Computed values

Th₂FeReB₈ [Amm2, #38] by SCAN (remark: doubtful: it includes the strain energy of another functional's geometry) => formation energy per atom -0.5 eV per atom
GaAlPSb [R3m] by PBE => formation energy per atom -0.2 eV per atom
Y2O3 [P-421c] by MACE-MPA-0 (machine-learned potential) => formation energy per atom -3.5 eV per atom [experiment: Y2O3 (cubic, Ia-3): formation enthalpy = -455.4 kcal/mol (298 K)]
Ta₃Nb₄W [Pmmm, #47] by PET-OMat-S (machine-learned potential) => formation energy per atom 0.0 eV per atom
ordered Ta₀.₅Nb₀.₅P [Cm, #8] by LDA => formation energy per atom -1.1 eV per atom
SnMoS₂Se₂ [Pm, #6] by r2SCAN+rVV10 => formation energy per atom -0.4 eV per atom
Hf2Ti2C3N [R-3m] by PBEsol => formation energy per atom -1.2 eV per atom
CoCuAl2 [Pmc21] by SevenNet-0 (machine-learned potential) => formation energy per atom -0.4 eV per atom